Simulation summary

hybrid DFT (HSE06) gives Au3 Pt1 Sr2 in R-3m a ΔH_f of -0.65 eV atom⁻¹.

MACE-MPA-0 (machine-learned potential) gives Ga1 Hf1 Se1 in P4/nmm a ΔH_f of -0.86 eV atom⁻¹.